Computed values

Task: estimate the PET-OMat-S (machine-learned potential) result for monoclinic SnGeSi [C2/m, no. 12].
Answer: volume 26 Å³/atom

Q: What does PBEsol give for orthorhombic NbMo2Pt [Ama2, no. 40]?
A: The lowest optical phonon at the zone centre (negative if imaginary) is 73.47 cm⁻¹.

Task: estimate the r2SCAN result for trigonal Mg3Cd3Se2Te4 [P3m1, no. 156] (-1% equibiaxial strain in (0001)).
Answer: strain normal to the (0001) plane 0.826 %

Q: What does PBE0 give for hexagonal KInO2 [P63/mmc, no. 194]?
A: The bulk modulus is 100 GPa.

Task: estimate the PBEsol result for orthorhombic SrCa2Zn2 [Cmmm, no. 65].
Answer: theoretical band gap 0.0 eV

Task: estimate the AM05 result for rhombohedral Ti4MoV3C4 [R3m, no. 160].
Answer: density of states within about 0.4 eV of the Fermi level 0.869 states/eV per atom

Q: What does HSE06 give for monoclinic Ta2S5 [C2/m, no. 12]?
A: The theoretical band gap is 0.4 eV.

Task: estimate the HISS+SOC result for hexagonal Pt3Rh [P63/mmc, no. 194].
Answer: density of states within about 0.2 eV of the Fermi level 0.959 states/eV per atom

Task: estimate the PBEsol result for cubic IrGaGe [F-43m, no. 216].
Answer: bulk modulus 149 GPa

Q: What does HSE06 give for tetragonal ZrTiPd [P4/nmm, no. 129] ((001)-plane biaxial strain: +1.6%, cell clamped out of plane) (remark: without LO-TO splitting)?
A: The highest zone-center phonon is 286 cm-1.

Q: What does WC give for Ta2Nb2Au [C2/m] (remark: doubtful: it includes the strain energy of another functional's geometry)?
A: The formation energy is 0.0 eV/atom.

Q: What does PBEsol give for SrCaSn2Te2S2 [P2/m]?
A: The formation energy is -1.0 eV/atom.

Q: What does r2SCAN give for hexagonal Zr6NiGa2 [P-62m, no. 189]?
A: The lattice constant a is 7.820 Å, the lattice constant c is 3.387 Å, the density is 6.900 g/cm³, the mean distance to the nearest neighbour is 2.778 Å, the shortest distance from Zr to its first shell of neighbours is 2.603 Å and the longest distance from Zr to its first shell of neighbours is 3.387 Å.

Q: What does r2SCAN give for rhombohedral Ga2Al3P2Sb3 [R3m, no. 160] (at p = 6 GPa) (remark: without LO-TO splitting)?
A: The highest zone-center phonon is 409 cm-1.

Q: What does vdW-DF2 give for orthorhombic ordered Ge0.5Si0.5O2 [Cmmm, no. 65]?
A: The volume is 9 Å³/atom.

Q: What does r2SCAN give for ε-titanium(II) oxide (+4.5% equibiaxial strain in (0001))?
A: The density of states within about 0.2 eV of the Fermi level is 0.133 states/eV per atom, the energy relative to the unstrained cell is 56.11 meV/atom and the mean in-plane stress, positive in tension is 18.51 GPa.

Task: estimate the optB88-vdW result for cubic Cr6PdPtN2 [Fm-3m, no. 225] ([001], [110] shear strain component = +2.25%).
Answer: theoretical band gap 0.0 eV

Task: estimate the LAK result for tetragonal ZrTi2PdO [I4/mcm, no. 140] (remark: doubtful: it includes the strain energy of another functional's geometry).
Answer: formation energy -1.3 eV/atom

Task: estimate the PBEsol result for tetragonal VWAl [I4mm, no. 107] (remark: without LO-TO splitting).
Answer: highest zone-center phonon 366 cm-1

Task: estimate the GW (G0W0@PBEsol) result for monoclinic YTl2BiSeS3 [Pm, no. 6].
Answer: theoretical band gap 1.3 eV

Q: What does HSE06 give for orthorhombic Sr2Y2AgAuSe6 [Amm2, no. 38]?
A: The highest zone-centre vibration of the computed cell is 192.4 cm⁻¹ and the energy of mixing from SrYAgSe3 and SrYAuSe3 in the Cmcm structure is -0.514 meV/atom.

Q: What does r2SCAN+rVV10 give for tetragonal LaPdMnGe2 [I-4m2, no. 119]?
A: The formation energy is -0.8 eV/atom.

Task: estimate the PBEsol result for orthorhombic Fr2Na6Te3Se [Fmm2, no. 42].
Answer: volume 37 Å³/atom

Q: What does rVV10 give for monoclinic MoSn2Se6 [C2/m, no. 12]?
A: The density of states within about 0.2 eV of the Fermi level is 0.508 states/eV per atom, the spin polarisation near the Fermi level is 16.92 %, the shear modulus (Hill average) is 17.03 GPa, the Young's modulus (Hill average) is 44.43 GPa, the largest spin moment on one atom is 0.465 μB and the Poisson's ratio (Hill average) is 0.304.

Task: estimate the r2SCAN result for monoclinic ordered YSi0.75Ge0.25 [Cm, no. 8].
Answer: lattice constant a 8.577 Å, lattice constant b 7.736 Å, lattice constant c 5.716 Å, density 4.842 g/cm³, mean distance to the nearest neighbour 2.737 Å and β of the conventional cell 112.0 °

Q: What does r2SCAN give for cubic CsRbCdZnF6 [F-43m, no. 216]?
A: The volume is 16 Å³/atom.

Q: What does HSE06 give for Cu2HgSnSe2STe [Cm]?
A: The volume is 25 Å³/atom.

Task: estimate the PBEsol result for cubic HfRuCoAl [F-43m, no. 216].
Answer: Poisson's ratio (Hill average) 0.274, longitudinal speed of sound in a polycrystal 5.693 km/s, transverse speed of sound in a polycrystal 3.174 km/s and elastic Debye temperature 436.2 K

Task: estimate the PBEsol result for tetragonal In3PTe2 [I4/mmm, no. 139].
Answer: lattice constant a 4.161 Å, lattice constant c 18.06 Å, density 6.697 g/cm³ and mean distance to the nearest neighbour 2.807 Å

Task: estimate the SevenNet-l3i5 (machine-learned potential) result for LaSc4 [I4/mmm] (+2.4% uniaxial strain along [001], other dimensions held) (remark: without LO-TO splitting).
Answer: highest zone-center phonon 162 cm-1

Q: What does r2SCAN-L give for GeNb2GaSb2 [P-4m2]?
A: The volume is 19 Å³/atom.

Q: What does rev-vdW-DF2 give for rhombohedral KRhSe2 [R3m, no. 160] (+3% equibiaxial strain in (0001))?
A: The lowest optical phonon at the zone centre (negative if imaginary) is 99.08 cm⁻¹.